Computed values

formula  symmetry  case  functional  remark  result
YSi (yttrium monosilicide)  Cmcm, orthorhombic  0.2 at.% excess Si  r²SCAN + transition-state theory with r²SCAN vibrations  this method missed its lab check on diffusion in compounds; a lower path may exist  Arrhenius activation energy of the a-axis net-transport diffusion coefficient (not the tracer one) of Si at 300 °C 2.00 eV; lg D of Si parallel to a at 100 °C, mass-transport diffusivity rather than tracer diffusivity, D in cm² s⁻¹ -33.2; lg D of Si parallel to a at 300 °C, mass-transport diffusivity rather than tracer diffusivity, D in cm² s⁻¹ -23.7; lg D of Si parallel to a at 400 °C, mass-transport diffusivity rather than tracer diffusivity, D in cm² s⁻¹ -21.1; a-axis diffusion prefactor D0 for net transport of silicon, not tracer 8e-07 cm²/s; ΔV* for Si diffusion ∥ a (net transport, not tracer) 1.14 atomic volumes
SiHMe3 adsorbed on Ru(0001), with a quarter layer of O in hcp hollows (2×2)  -  coverage 0.99 per nm², intact  rev-vdW-DF2  not checked against measurements; at best metastable, as a reacted form is lower in r2SCAN+rVV10  adsorption energy (negative if bound) -1.20 eV
gas-phase reaction TaBr5 + H2O → TaBr4(OH) + HBr  -  -  transition-state theory on r²SCAN-D4//PBE0-D3(BJ)  not checked against measurements; the barrier from the reactants' complex may be much higher  base-10 logarithm of the per-molecule reaction rate in s⁻¹ at 200 °C and p(co-reactant) = 100 Pa 2.4; base-10 logarithm of the per-molecule reaction rate in s⁻¹ at 300 °C and p(co-reactant) = 100 Pa 2.5; base-10 logarithm of the per-molecule reaction rate in s⁻¹ at 400 °C and p(co-reactant) = 100 Pa 2.5
(0001)-oriented β-Si3N4 with surface concentrations of 6.0 × 10¹⁴ NH2/cm² and 6.0 × 10¹⁴ NH/cm²  -  Cl atom (bonded to Al; one of 3 alike) of intact adsorbed AlCl3, coverage 0.67 per nm²  HSE06 ΔSCF on r²SCAN+rVV10 geometries  not checked against measurements  ΔBE(Cl 2p3/2) vs. Cl bonded to Al in AlCl3(g) -3.27 eV
TiN(001)/monoclinic ZrO2(010)/TiN(001) capacitor with excess oxygen (5.5 atoms/nm²)  -  O atom (bonded to 1 Ti at 1.91 Å and 2 Zr at 2.07 to 2.14 Å; bonded to the added Ti; 4.3 Å into the monoclinic ZrO2(010) from the electrode's outer plane) at Ti on Zr's site (3.0 Å into the monoclinic ZrO2(010) from the electrode's outer plane) in a stack  PBEsol ΔSCF on r²SCAN geometries  atoms' shifts narrowly missed their lab check; one small model of the interface  O 1s core-level shift (CLS) referenced to the same atom in the defect-free cell 0.08 eV; O 1s core-level shift in the initial-state approximation, with respect to the same atom in the absence of the defect 0.32 eV; screening part of the defect-induced O 1s core-level shift (same atom, with vs. without the defect) -0.24 eV
splitting of cyclo[CH(SiI)CHCHCHCH]* into cyclopentadienyl* and SiI* on CsCl-type RuSi(110) with mixed Ru/Si termination  -  -  optB88-vdW//rev-vdW-DF2  not checked against measurements  reaction energy at infinite separation of the adsorbed species 0.46 eV
gaseous InMe2(NC4H8)⁺  -  doublet, cation of: dimethyl(pyrrolidino)indium  ωB97X-D3(BJ)  -  energy of zero-point vibrations 5.175 eV
monoclinic hafnium oxide  P2_1/c, monoclinic  H in an interstitial position  r²SCAN with HSE06 band edges  a lower state may be missing; the host's gap may be too narrow  transition level ε(+/−) measured from the VBM 3.91 eV; transition level ε(+/−) measured down from the CBM 1.78 eV
zinc-blende AlP  F-43m  interstitial Cu, charge +1, no free-carrier scattering  PBEsol (partly with r²SCAN force constants) + T-matrix and Boltzmann transport  the same calculation in r2SCAN missed its lab check on dopants that give free carriers; the defect's scattering is probably a little low  phonon thermal conductivity at 300 K and a defect density of 1 × 10¹⁷ cm⁻³ 82.3 W/(m K); κL at 300 K with 1 × 10¹⁸ defects/cm³ 79.3 W/(m K); kL (300 K, defect conc. 1e19 cm⁻³) 65.9 W/(m K); κ_latt(300 K) at a defect concentration of 1×10²⁰ cm⁻³ 38.9 W/(m K); phonon thermal conductivity at 300 K and a defect density of 1 × 10²¹ cm⁻³ 16.0 W/(m K)
Si30C10O55H30 supercell representing OSG (SiCOH) with 1 terminal methyl per 3 Si  -  one H2 molecule  PBE0-D3(BJ) on r²SCAN+rVV10 geometries  not checked against measurements; the glass is a bond-switching model  E_sol (most stable site, vs. free gas, < 0 if bound, median of 5 cells) -0.13 eV
TiAl (titanium aluminide)  P4/mmm, tetragonal  (111) coherent twin boundary, under 2% tensile biaxial strain in the plane  RPBE on r²SCAN geometries  not checked against measurements  fault energy per unit area 63.7 mJ/m²
Si (silicon)  P6_3/mmc, hexagonal  cubic stacking band of 4 layers on (0001), both faces together, repeated every 57 Å  HSE06 on r²SCAN geometries  not checked against measurements; a shift away from the gap comes only from the repetition  calculated decrease in band gap -0.025 eV; valence band edge shift with respect to the perfect crystal -0.022 eV; ΔEc relative to the perfect crystal (positive = higher in energy) 0.003 eV
(10-14) CoCl2 with one additional CoCl2 unit  -  reaction Co(Me2amd)2* → Co(Me2amd)2(g) (Me2amd = N,N'-dimethylacetamidinate) at the added Co atom (originally bonded to 4 Cl), 1.49 nm² cell  HSE06-D3(BJ)//r²SCAN+rVV10  not checked against measurements; another spin state is close in energy  desorption energy of the volatile etch product 2.35 eV
a shorted capacitor of wurtzite Al0.67Sc0.33N (0001) between Ti-ended TiN(111) electrodes  -  8 cation planes thick, ordered alloy with zigzag chains of the rarer cation, at -2% biaxial strain, rock-salt TiN strained to fit the film, abrupt single-domain model  PBEsol on r²SCAN+rVV10 geometries  the same calculation in r2SCAN+rVV10 missed its lab check; the electrode is strained by up to 7.5%; includes any change in the interface's bonding  ΔΦB for electrons (P away from electrode − P toward electrode) -1.08 eV
Mg and Sn co-doped wurtzite GaN (8.33% and 8.33% of cation sites, respectively)  -  stress-free, one quasi-random Ga40Mg4Sn4N48 cell  r2SCAN  not checked against measurements  piezoelectrically stiffened longitudinal sound velocity along the c axis 7.76 km/s
bare amorphous InGaZnO4  -  F atom (bonded to 2 Zn of the surface) of reacted F2 (split into F (on Ga and Zn) and F (on Zn)), coverage 0.86 per nm²  r²SCAN ΔSCF on r²SCAN+rVV10 geometries  not checked against measurements; one small patch, and a learned potential made the glass; other products may be lower  F 1s XPS chemical shift referenced to the F-bonded F atom of gas-phase F2 -6.55 eV; F 1s initial-state shift vs F bound to F in gaseous F2 -3.35 eV; final-state contribution to the F 1s core-level shift relative to F bonded to F in gas-phase F2 -3.20 eV